Calculated properties

When BaTcO3 (P63/mmc) is calculated with a learned potential, on a structure that the potential relaxed and DFT didn't, the equilibrium volume V<sub>0</sub> from ML force field relaxation only (no DFT relaxation) is 14.45 Å^3/atom, the formation energy from a machine-learning potential on its own relaxed structure without DFT relaxation is -2.230 eV per atom and the ΔE<sub>MLIP</sub> vs. competing phases (MLIP-relaxed, not DFT-relaxed) is 106 meV/atom.
We ran the study of a defect (r²SCAN, against HSE06's band edges, with one trapped carrier's self-interaction removed) on a Na<sub>Ca</sub> center in Ca<sub>3</sub>P<sub>2</sub> (calcium phosphide) (Ia-3) and found that its energy of formation of the defect with the Fermi energy at the gap centre, in the growth limit that favours it is 1.25 eV.
When Re<sub>2</sub>Mn<sub>4</sub>Fe<sub>8</sub>Si<sub>4</sub>Bi<sub>5</sub> (Cmmm) is calculated with DFT-r2SCAN, the weighted surface energy γ̄ (Wulff shape) is 0.58 J/m², the Wulff area fraction of the main facet family is 35 %, the equilibrium morphology flatness is 1.12, the elongation of the crystal's equilibrium form is 1.36, the sphericity of the Wulff shape is 0.85 and the nanoparticle formation energy (size 5 nm) is 0.201 eV per atom.
When Li<sub>2</sub>MgGe (lithium magnesium germanide) (Fm-3m) is calculated with DFT-r2SCAN, the ΔH<sub>f</sub> is -0.3 eV per atom.
We ran r²SCANh on RbScTe<sub>2</sub> (rubidium scandium telluride) (R-3m) and found that its ΔH<sub>f</sub> is -1.5 eV per atom.
When CaLaYO4 (Pnma) is calculated with DFT-r2SCAN, the computed band gap is 3.6 eV.
When Ta<sub>4</sub>AuC<sub>2</sub> (tantalum gold carbide) (P6<sub>3</sub>/mmc) is calculated with DFT-PBEsol, the mass per unit volume is 15.88 g/cm^3, the ΔE vs. competing phases is 9 meV/atom and the Fermi-level density of states is 0.44 per eV per atom.
We ran r²SCAN+rVV10 on Ga<sub>2</sub>Zr<sub>6</sub>Sc<sub>3</sub>Ge<sub>6</sub>Te (Pnma) and found that its ΔH<sub>f</sub> is -0.9 eV per atom.
When NbRh<sub>3</sub> intermetallic (P6<sub>3</sub>/mmc) is calculated with DFT-r2SCAN, the net magnetic moment μ is 0.0 Bohr magnetons per atom.
We ran an optimally tuned hybrid (PBE-based, with a spin-orbit correction) on SnPdSrSe<sub>2</sub>S<sub>2</sub> (P4/nbm) and found that its computed optimally tuned hybrid-functional separation between the lowest direct gap and the fundamental gap is 0.02 eV.
When FeIrSn (F-43m) is calculated with DFT-r2SCAN, the modulus of rigidity (G) is 43 GPa and the E is 117 GPa.
When Ti<sub>5</sub>PtZn<sub>2</sub> intermetallic (P-4m2) is calculated with DFT-r2SCAN, the mass per unit volume is 7.54 g/cm^3, the ΔE vs. competing phases is 114 meV/atom, the cohesive energy E<sub>c</sub> is 4.37 eV per atom and the Fermi-level density of states is 0.75 per eV per atom.
We ran r²SCAN+U+rVV10 on CuMg<sub>2</sub>O<sub>3</sub> (copper magnesium oxide) (P4/nmm) and found that its ΔH<sub>f</sub> is -2.2 eV per atom.
We ran r²SCAN+rVV10 on K4Ba8SbAs3O4 (Pmm2) and found that its net magnetic moment μ is 0.0 Bohr magnetons per atom.
When CsY16Ni14Bi14Te4 (Pm) is calculated with r²SCAN+rVV10, the mean atomic volume is 25 Å^3/atom.
We ran DFT-r2SCAN on Mg<sub>9</sub>Ga<sub>2</sub>O<sub>12</sub> (magnesium gallium oxide) (C2/m) (NM calculation) and found that its mass per unit volume is 4.17 g/cm^3 and its cohesive energy E<sub>c</sub> is 5.15 eV per atom.